DFT results

Within r2SCAN, tetragonal Li2AlGaSe4 in I-4 is found to have an atomic volume of 23.3 Å³ per atom. Within SevenNet-0 (machine-learned potential), orthorhombic Ta3Co5 in Cmmm (remark: doubtful: it relaxed to a cell whose proportions differ from the given one's by over 8%) is found to have an atomic volume of 13.1 Å³ per atom. tetragonal Mg2SnSiP4 in I-4 was studied in PET-OMat-S (machine-learned potential), where its atomic volume equals 23.3 Å³ per atom. Within r2SCAN+rVV10, monoclinic Hf2ZrS4Se2 in Cm is found to have an atomic volume of 23.5 Å³ per atom. AgAl3 in Cmcm was studied in r2SCAN, where its atomic volume equals 16.4 Å³ per atom. Within HSE06, orthorhombic K2NaIBr2 in Immm is found to have an atomic volume of 36.0 Å³ per atom. orthorhombic Ti2WAl3 in Cmmm was studied in OFR2, where its atomic volume equals 15.4 Å³ per atom. orthorhombic WPt2 in Immm was studied in SevenNet-0 (machine-learned potential), where its atomic volume equals 15.6 Å³ per atom. Within r2SCAN, trigonal BaSrZn2Sn2 in P-3m1 is found to have an atomic volume of 29.9 Å³ per atom. Within GFN1-xTB (tight binding), zincblende SiGe is found to have an atomic volume of 23.1 Å³ per atom. trigonal Zr3NiIn2 in P-3m1 was studied in PET-OMat-S (machine-learned potential), where its atomic volume equals 20.5 Å³ per atom. GeHf2Te3 in P-3m1 was studied in optB88-vdW, where its atomic volume equals 27.4 Å³ per atom. Within MACE-MPA-0 (machine-learned potential), trigonal Ba3Sc2ZrO9 in P-3m1 is found to have an atomic volume of 15.1 Å³ per atom. Ba2ZnF6 in P-3m1 (+1.5% uniaxial strain along [0001]) was studied in PBEsol, where its atomic volume equals 14.3 Å³ per atom. hexagonal Rh3Sb in P6_3/mmc was studied in r2SCAN+D3(BJ)+SOC, where its atomic volume equals 14.9 Å³ per atom. hexagonal Fe3GaSn2 in P6/mmm was studied in HSE12, where its atomic volume equals 18.1 Å³ per atom.